Simulation summary

dissociation of adsorbed CH3F into adsorbed CH3 and F on Si/Ti-terminated C54 TiSi2(131) (a < b < c setting); rev-vdW-DF2 (remark: not checked against measurements); reaction energy relative to isolated adsorbed species, without coadsorbate interactions -2.17 eV
3C-gallium monophosphide, Zn–Cd defect pair (Zn_Ga–Cd_Ga), minimum-energy configuration at every charge state; DD-r2SCAN (remark: not checked against measurements); relaxation volume of the defect with charge 0 7.8 Å3; minimum dE_f/dε over defect orientations for biaxial tensile strain in the (001) plane, charge state 0 -78 meV/%; upper bound over defect orientations of the formation energy change per unit tensile biaxial strain in the (001) plane, defect charge 0 4 meV/%; strain sensitivity of the defect formation energy under [110] uniaxial tensile stress, signed minimum over orientations (q = 0) -68 meV/%; strain derivative of the defect formation energy for uniaxial stress along [110] (tensile strain positive), charge state 0, maximum over defect orientations 72 meV/%